Computed values

vanadium aluminum boride (V2AlB2) [Cmmm] (on the lattice of Mn2AlB2) was studied in r²SCAN, where its computed energy gap equals 0.00 eV.

SbTeSe4 [P2/m] was studied in r²SCAN+D3(BJ), where its volume equals 26.9 Å³/atom.

ordered Mg0.25Cd0.5Zn0.25Te [P-42m] was studied in AM05, where its ΔH_f equals -0.41 eV/atom.

potassium yttrium sulfide (KYS2) [R-3m] was studied in PBEsol, where its elastic tensor component C13 equals 25.57 GPa, its elastic tensor component C33 equals 76.91 GPa, its elastic tensor component C44 equals 28.52 GPa, its ν_H equals 0.236, its longitudinal wave velocity of the polycrystalline aggregate equals 5.221 km/s and its transverse elastic wave velocity in the polycrystal equals 3.069 km/s.

Li2CdSiS2Se2 [Fmm2] was studied in LDA (remark: doubtful: it includes the strain energy of another functional's geometry), where its ΔH_f equals -0.92 eV/atom.

A15 Nb3Si was studied in r²SCAN, where its mean density of states in a window of roughly ±0.2 eV centred on E_F equals 1.289 states/eV per atom.

Within MACE-MPA-0+D3(BJ) (machine-learned potential), PbH3Br [Cmc21] (remark: doubtful: it relaxed to a cell whose proportions differ from the given one's by over 8%) is found to have a lowest optical phonon frequency at Γ (imaginary shown as negative) of 23.00 1/cm.

tetrafluorobenzene [P2_1/c] (at 6 GPa) was studied in DD-RSH-CAM, where its computed direct band gap equals 7.189 eV.

Pb2BiSbTe5 [P1] was studied in PET-MAD-S 1.6 (machine-learned potential), where its lowest optical phonon frequency at Γ (imaginary shown as negative) equals 14.49 1/cm.

ordered Sr5N2Se0.5S1.5 [P1] was studied in SCAN, where its harmonic mean of the directional hole effective masses equals 2.162 m0.

Within GAM, the Nb-Cu compound Nb9Cu [Cmmm] is found to have a mean density of states in a window of roughly ±0.2 eV centred on E_F of 1.353 states/eV per atom.

Within r²SCAN+SOC, the Ba-Zn-Pb compound BaZnPb6 [P4/mmm] (on the lattice of BaZnIn6) (remark: doubtful) is found to have a mean density of states in a window of roughly ±0.2 eV centred on E_F of 0.379 states/eV per atom.

Within AM05, SrCu4Sn2 [I4/mcm] (-1.2% biaxial strain in the (001) plane) is found to have a mean density of states in a window of roughly ±0.4 eV centred on E_F of 0.277 states/eV per atom.

the Co-Ni-Ag-Al compound Co6Ni2AgAl6 [Fmmm] was studied in PET-OMat-S (machine-learned potential), where its bulk modulus B equals 152 GPa.

KTlCdSnS4 [I222] was studied in r²SCAN, where its ΔH_f equals -0.81 eV/atom.

Within PET-OMat-S (machine-learned potential), ordered Sr1.5Ca1.5Sn5 [C2] is found to have a ΔH_f of -0.54 eV/atom.